HSE06+D3(BJ) gives an O vacancy with added F near the interface of amorphous HfO2 on monolayer WSe2 (depth in a-HfO₂ = 2.0 Å, relative to interface 1) (remark: one site in one model; the defect moves or rebonds away from this site; includes a wider rearrangement of the stack; a lower structure may be missing; not checked against measurements) a binding energy (positive if bound) relative to interstitial F 5.5 Å into the amorphous HfO2 (Fermi level at the VBM of monolayer WSe2) of 2.76 eV, a binding energy (positive if bound) relative to interstitial F 5.5 Å into the amorphous HfO2 (Fermi level at mid-gap of monolayer WSe2) of 2.76 eV and a binding energy (positive if bound) relative to interstitial F 5.5 Å into the amorphous HfO2 (Fermi level at the CBM of monolayer WSe2) of 2.76 eV. HSE06 gives V_O with added F near the a-HfO₂/a-InGaZnO₄ interface (depth in a-HfO₂ = 0.0 Å, relative to interface 1) (remark: one site in one model; includes a wider rearrangement of the stack; a lower structure may be missing; not checked against measurements) a binding energy versus interstitial F 5.5 Å into amorphous HfO₂, positive if bound, p-type limit with E_F at the a-InGaZnO₄ VBM of -2.84 eV, a F dissociation energy to interstitial F 5.5 Å into a-HfO₂, E_F at mid-gap of a-InGaZnO₄ of -0.22 eV and an energy to release F to an interstitial site 5.5 Å into amorphous HfO₂, Fermi level at the CBM of amorphous InGaZnO₄ of 0.87 eV.